Crystal & Symmetry & Method & Formation energy per atom [eV atom⁻¹] \\
\hline
FrCoP & C2/m & r²SCAN+rVV10 & -0.36 \\
FeNb2Si2 & Immm & DFT-r2SCAN & -0.59 \\
Mo6W3Nb & P21/m & DFT-r2SCAN & -0.04 \\
Au3Cu3Mn & P63/m & DFT-r2SCAN & -0.06 \\
SnAuTe4 & P2/m & r²SCAN+rVV10 & -0.06 \\
TaK3F8 & P63mc & DFT-r2SCAN & -3.39 \\
Al3PdY3Si2 & P-62m & DFT-r2SCAN & -0.85 \\
GaIrTa & P-6m2 & DFT-r2SCAN & -0.59 \\